DFT results

compound & case & theory & remark & quadrupole coupling C_Q of ¹⁷O [MHz] \\
\hline
amorphous InGaZnO4 with a low mass density of 4.75 g cm⁻³ & O atom (bonded to 1 In, 1 Ga and 2 Zn; 3.41 Å from the defect) at an O vacancy (charge 0; the missing O was bonded to 1 Ga and 2 Zn; nearest metals Ga at 1.5 Å, Zn at 1.7 Å, Zn at 2.8 Å, In at 3.1 Å and Ga at 3.6 Å) & LAK on r2SCAN geometries & such values missed their lab check; a learned potential made the glass & 2.56 \\